With LAK on r²SCAN geometries, we obtain for a Ga atom (neighbours O at 1.82, 1.82, 1.89 and 2.02 Å; nearest metal Zn at 2.84 Å; 4.64 Å from the defect) at an O vacancy holding one H (charge 0; as H on metal; the missing O was bonded to 2 Ga and 1 Zn; nearest metals Ga at 1.8 Å, Ga at 2.1 Å, Zn at 2.4 Å, Ga at 3.6 Å and Ga at 3.6 Å) in amorphous Ga-Zn oxide (Ga:Zn = 2:1) (remark: not checked against measurements; a learned potential made the glass; it may ionize in a larger cell; the isotropic part lacks core polarization; this form is never the stable one in HSE06) an isotropic ⁶⁹Ga hyperfine coupling of 194 MHz, a principal ⁶⁹Ga hyperfine value (smallest in size) of 190 MHz, a principal ⁶⁹Ga hyperfine value (middle in size) of 190 MHz and a principal ⁶⁹Ga hyperfine value (largest in size) of 201 MHz.

Calculations on a Ga atom (neighbours O at 1.86, 1.88 and 1.94 Å; nearest metal Zn at 2.77 Å; 3.88 Å from the defect) with the most spin in its sphere at an O vacancy holding one H (charge 0; as H on metal; the missing O was bonded to 1 Ga and 3 Zn; nearest metals Zn at 2.0 Å, Zn at 2.0 Å, Ga at 2.0 Å, Zn at 2.1 Å and Zn at 3.6 Å) in amorphous ternary oxide containing gallium and zinc in a mole ratio of 1 to 1 with r2SCAN (remark: not checked against measurements; a learned potential made the glass; this method's Ga and In couplings were 30 to 70% too small in two measured radicals; the isotropic part lacks core polarization; this form is never the stable one in HSE06) yield an isotropic ⁶⁹Ga hyperfine coupling of 1954 MHz, a principal ⁶⁹Ga hyperfine value (smallest in size) of 1890 MHz, a principal ⁶⁹Ga hyperfine value (middle in size) of 1895 MHz and a principal ⁶⁹Ga hyperfine value (largest in size) of 2078 MHz.

Calculations on a Ga atom (neighbours O at 1.85, 1.85, 1.86, 1.89 and 2.29 Å; nearest metal Ga at 3.00 Å; 3.01 Å from the defect) at interstitial H (charge 0; as H on metal; nearest metals Ga at 2.0 Å, Ga at 2.4 Å, Ga at 2.9 Å, Ga at 3.0 Å and Ga at 3.0 Å) in amorphous ternary oxide containing gallium and zinc in a mole ratio of 5 to 1 with r2SCAN (remark: a learned potential made the glass; this method's Ga and In couplings were 30 to 70% too small in two measured radicals; the isotropic part lacks core polarization; this form is never the stable one in HSE06) yield an isotropic ⁶⁹Ga hyperfine coupling of -16.8 MHz, a principal ⁶⁹Ga hyperfine value (smallest in size) of -15.6 MHz, a principal ⁶⁹Ga hyperfine value (middle in size) of -16.9 MHz and a principal ⁶⁹Ga hyperfine value (largest in size) of -17.8 MHz.

Calculations on a Ga atom (neighbours O at 1.85, 1.85, 1.86 and 1.89 Å; nearest metal Ga at 3.02 Å; 4.64 Å from the defect) at an O vacancy holding one H (charge 0; as H on metal; the missing O was bonded to 3 Ga; nearest metals Ga at 1.8 Å, Ga at 2.0 Å, Ga at 2.1 Å, Ga at 3.2 Å and Ga at 3.4 Å) in non-crystalline Ga₂O₃ with r2SCAN (remark: not checked against measurements; a learned potential made the glass; this method's Ga and In couplings were 30 to 70% too small in two measured radicals; the isotropic part lacks core polarization; this form is never the stable one in HSE06) yield an isotropic ⁶⁹Ga hyperfine coupling of 56.1 MHz, a principal ⁶⁹Ga hyperfine value (smallest in size) of 54.0 MHz, a principal ⁶⁹Ga hyperfine value (middle in size) of 54.0 MHz and a principal ⁶⁹Ga hyperfine value (largest in size) of 60.3 MHz.

Calculations on a Ga atom (neighbours O at 1.81, 1.84 and 1.87 Å; nearest metal Ga at 2.80 Å; 1.69 Å from the defect) with the most spin in its sphere at an O vacancy (charge +1; the missing O was bonded to 3 Ga; nearest metals Ga at 1.7 Å, Ga at 1.9 Å, Ga at 2.3 Å, In at 3.5 Å and Ga at 3.7 Å) in amorphous ternary oxide containing indium and gallium in a mole ratio of 1 to 5 with r2SCAN (remark: not checked against measurements; a learned potential made the glass; this method's Ga and In couplings were 30 to 70% too small in two measured radicals; the isotropic part lacks core polarization; this form is never the stable one in HSE06) yield an isotropic ⁶⁹Ga hyperfine coupling of 1210 MHz, a principal ⁶⁹Ga hyperfine value (smallest in size) of 1142 MHz, a principal ⁶⁹Ga hyperfine value (middle in size) of 1147 MHz and a principal ⁶⁹Ga hyperfine value (largest in size) of 1341 MHz.

Calculations on a Ga atom (neighbours O at 1.84, 1.85 and 1.86 Å; H at 1.62 Å; nearest metal Zn at 2.97 Å; 1.62 Å from the defect) at an O vacancy holding one H (charge 0; as H on metal; the missing O was bonded to 2 In and 1 Ga; nearest metals In at 1.9 Å, Ga at 2.0 Å, In at 2.2 Å, Zn at 3.9 Å and Zn at 3.9 Å) in reduced-density amorphous InGaZnO₄ (ρ = 5.53 g cm⁻³) with r2SCAN (remark: not checked against measurements; a learned potential made the glass; this method's Ga and In couplings were 30 to 70% too small in two measured radicals; the isotropic part lacks core polarization; this form is never the stable one in HSE06) yield an isotropic ⁶⁹Ga hyperfine coupling of 170 MHz, a principal ⁶⁹Ga hyperfine value (smallest in size) of 154 MHz, a principal ⁶⁹Ga hyperfine value (middle in size) of 155 MHz and a principal ⁶⁹Ga hyperfine value (largest in size) of 199 MHz.

With LAK on r²SCAN geometries, we obtain for a Ga atom (neighbours O at 1.87, 1.88, 1.97 and 2.16 Å; nearest metal Ga at 2.64 Å; 1.68 Å from the defect) with the most spin in its sphere at an O vacancy (charge +1; the missing O was bonded to 1 In and 2 Ga; nearest metals Ga at 1.7 Å, Ga at 2.0 Å, In at 2.3 Å, In at 3.5 Å and In at 3.5 Å) in amorphous ternary oxide containing indium and gallium in a mole ratio of 1 to 1 (remark: not checked against measurements; a learned potential made the glass; the isotropic part lacks core polarization; this form is never the stable one in HSE06) an isotropic ⁶⁹Ga hyperfine coupling of 1474 MHz, a principal ⁶⁹Ga hyperfine value (smallest in size) of 1420 MHz, a principal ⁶⁹Ga hyperfine value (middle in size) of 1423 MHz and a principal ⁶⁹Ga hyperfine value (largest in size) of 1580 MHz.

With LAK on r²SCAN geometries, we obtain for a Ga atom (neighbours O at 1.86, 1.88, 2.14, 2.14 and 2.33 Å; nearest metal Ga at 2.68 Å; 3.41 Å from the defect) at an O vacancy holding one H (charge 0; as H on metal; the missing O was bonded to 2 Ga; nearest metals Ga at 1.8 Å, Ga at 2.5 Å, Zn at 2.7 Å, Ga at 2.8 Å and Zn at 3.0 Å) in amorphous In-Ga-Zn oxide (In:Ga:Zn = 1:4:1) (remark: not checked against measurements; a learned potential made the glass; the isotropic part lacks core polarization; this form is never the stable one in HSE06) an isotropic ⁶⁹Ga hyperfine coupling of 539 MHz, a principal ⁶⁹Ga hyperfine value (smallest in size) of 511 MHz, a principal ⁶⁹Ga hyperfine value (middle in size) of 516 MHz and a principal ⁶⁹Ga hyperfine value (largest in size) of 591 MHz.